First-principles data

| compound | symmetry | theory | remark | result |
|---|---|---|---|---|
| Zn3GaN3 (zinc gallium nitride) | R3m | r²SCAN | - | density 6.30 g/cm^3; signed distance to the hull of all other phases (positive above) 47 meV/atom; cohesive energy E_c 3.25 eV atom⁻¹; density of states at the Fermi energy 0.00 per eV per atom |
| Ca2La2O5 (calcium lanthanum oxide) | P-1 | r²SCAN | - | calculated minimum direct band gap 3.85 eV |
| ErNi2ScO5 (erbium nickel scandium oxide) | P-1 | r²SCAN+U | 4f moments left out | largest local moment 1.67 μ_B; magnetic polarization J 0.00 T; E(lowest non-FM order) − E(FM) -59 meV per magnetic atom |
| Fe3(PO4)(OH)6·3H2O | R3m | r²SCAN+U+rVV10 | - | shear modulus 35 GPa; Young's modulus E 88 GPa |